| Formula | Symmetry | Theory | Result |
|---|---|---|---|
| LuCo3 | R-3m, No. 166 | HSE06 hybrid DFT | μ_spin(Lu) 0.32 Bohr magnetons; μ_spin(Co) 2.07 Bohr magnetons |
| Lu | P63/mmc, No. 194 | HSEsol | μ_spin(Lu) 0.34 Bohr magnetons |